According to hybrid DFT (HSE06), ordered Ga1.5Al0.5O3 in I4_1/amd has a magnetic moment of 0.0 μB per atom. According to DFT (r2SCAN), Ba4Ce4O11(O2) in Pm has a shear modulus of 50 GPa and a Young's modulus of 130 GPa. At the r²SCAN+rVV10 level, the (110) surface plane of In2WO4 in C2 shows a surface energy of 0.2 J/m². According to DFT (r2SCAN), the (101) surface plane of MnFe5Si4 in C2/m has a surface energy of 2.1 J/m². At the DFT (r2SCAN) level, FeTa2N3 in P6_3/mmc shows a shear modulus of 185 GPa and a Young's modulus of 463 GPa. According to r²SCAN+rVV10, Ni2SnSe2 in I4/mmm has a formation energy of -0.1 eV per atom. At the DFT (r2SCAN) level, Sn3V4O16 in P-1 shows a magnetic moment of 0.0 μB per atom. At the DFT (r2SCAN) level, interstitial He (He_{i}) in IrCuGa3 in P3m1 shows a change of the cell's net moment with one He atom added of 0.00 μB. According to DFT (r2SCAN), the (301) surface plane of Ti7CuAl4 in Pm has a surface energy of 1.8 J/m². According to DFT (r2SCAN), Pt4Sn in P4/m has a volume of 16 Å³ per atom. According to DFT (r2SCAN), the (001) surface of KYHfS4 in Pmma has a surface energy of 0.2 J/m². According to r²SCAN+rVV10, BiMgSbO6 in P-421m has a bulk modulus of 168 GPa. At the RPBE level, the (0001) surface plane of Ag10Hg3In3 in P-3m1 (remark: on (0001), S next to Ag and Hg, H to Hg) shows an energy of H2S's fragments side by side in RPBE of 0.97 eV. At the OFR2 level, MnAuHg in I4mm shows a magnetic moment of 1.5 μB per atom. At the DFT (r2SCAN) level, Re10OsC3N2 in P3m1 shows a bulk modulus of 422 GPa. According to the study of adsorption in HSE06+D4 (starting from r²SCAN's structures), the (100) surface plane of Cu2WO4 in Cmc2_1 has an adsorption energy of H2O by HSE06+D4 of -0.77 eV.